Simulation summary

crystal; space group; functional; result
MnCoB; No. 62; DFT (r2SCAN); "mean Mn Bader volume 9.4 Å^3; mean Co Bader volume 10.2 Å^3; mean B Bader volume 8.9 Å^3"
TiTe (titanium(II) telluride); No. 194; DFT (r2SCAN); "mean Ti Bader volume 12.7 Å^3; mean Te Bader volume 33.6 Å^3"
CaHgCl2; No. 166; r2SCAN+rVV10; "mean Ca Bader volume 13.0 Å^3; mean Hg Bader volume 44.4 Å^3; mean Cl Bader volume 33.0 Å^3"
In2AlMoO6; No. 146; r2SCAN+U; "mean In Bader volume 11.9 Å^3; mean Al Bader volume 3.3 Å^3; mean Mo Bader volume 12.3 Å^3; mean O Bader volume 12.3 Å^3"
ThZnGe2; No. 139; DFT (r2SCAN); "mean Th Bader volume 22.9 Å^3; mean Zn Bader volume 14.9 Å^3; mean Ge Bader volume 23.2 Å^3"
ScPd5Au6; No. 71; DFT (r2SCAN); "mean Sc Bader volume 9.8 Å^3; mean Pd Bader volume 15.8 Å^3; mean Au Bader volume 18.1 Å^3"
InTi4S8; No. 216; DFT (r2SCAN); "mean In Bader volume 18.5 Å^3; mean Ti Bader volume 9.4 Å^3; mean S Bader volume 26.0 Å^3"
Sc3Fe2Sn4; No. 12; DFT (r2SCAN); "mean Sc Bader volume 12.9 Å^3; mean Fe Bader volume 15.5 Å^3; mean Sn Bader volume 30.3 Å^3"
C12H10Cl3NO3S; P21/m; r2SCAN+rVV10; "mean C Bader volume 10.4 Å^3; mean H Bader volume 5.0 Å^3; mean O Bader volume 17.1 Å^3; mean N Bader volume 13.1 Å^3; mean S Bader volume 5.0 Å^3; mean Cl Bader volume 30.9 Å^3"
Y2Ir12P7; No. 147; DFT (r2SCAN); "mean Y Bader volume 13.2 Å^3; mean Ir Bader volume 16.7 Å^3; mean P Bader volume 11.9 Å^3"
Y2Pd5Sn2; No. 123; DFT (r2SCAN); "mean Y Bader volume 15.6 Å^3; mean Pd Bader volume 19.9 Å^3; mean Sn Bader volume 23.2 Å^3"
MnScInS3; No. 63; DFT (r2SCAN); "mean Mn Bader volume 12.6 Å^3; mean Sc Bader volume 10.1 Å^3; mean In Bader volume 27.1 Å^3; mean S Bader volume 27.6 Å^3"